Computed values

## Ti3Pd3SiGe2 (space group P-62m)
PET-MAD-S 1.6 (machine-learned potential) results
ΔHf: -0.76 eV per atom

## W₃NbS₃Se₅ (space group Cm, monoclinic), V(W)⁰ (site 1 of 3), 24-atom cell, from the pure elements
rVV10 results
remark: doubtful: the cell, or its vacuum, may be too small for this result
E_form: 4.31 eV

## Al6SbPAs4 (space group Cm)
r²SCAN results
directionally averaged hole effective mass (harmonic mean): 0.282 m₀

## CoHfAs (space group Pnma, orthorhombic), Hᵢ⁰, 24-atom cell
BEEF-vdW results
electronic DOS in a window of about ±0.4 eV centered on the Fermi energy: 0.486 states/eV per atom

## CeNi9Si2 (space group I41/amd), neutral Ni-on-Si antisite, 24-atom cell, from the pure elements
r²SCAN+rVV10 results
remark: doubtful: it includes the strain energy of another functional's geometry
E_form: 2.47 eV

## Zn₃S₂Se(101̄0) surface (space group P31m, trigonal), 5.8 Å film
HSE06 results
theoretical direct band gap: 3.659 eV

## AlNiYb(101̄0) surface (space group P6̄2m, hexagonal), 5.7 Å film
HSEsol results
work function φ: 2.94 eV

## In₂CuAgSe₄ (space group I4̄2m, tetragonal)
r²SCAN results
lattice constant a: 5.947 Å
lattice constant c: 11.86 Å
ρ_calc: 5.678 g/cm³
avg. NN distance rNN: 2.494 Å
minimum nearest-neighbour distance: 2.412 Å

## ordered AlAs₀.₅Sb₀.₅ (space group Cm, monoclinic), Sn(Sb) (site 1 of 3), 1 in 8
PET-MAD-S 1.6 (machine-learned potential) results
substitution energy: 0.58 eV

## In₂Ti₂N(112̄0) surface (space group R3̄m, rhombohedral), 10.9 Å film
PBEsol results
work function φ: 3.78 eV

## Ga₃Pt₃Sc(101̄1) surface (space group R3̄, rhombohedral), 11.0 Å film
HISS results
theoretical energy band gap: 0.00 eV

## AuSrP (space group I4̄m2, tetragonal)
r²SCAN+D3(BJ)-ATM results
electronic DOS in a window of about ±0.4 eV centered on the Fermi energy: 0.177 states/eV per atom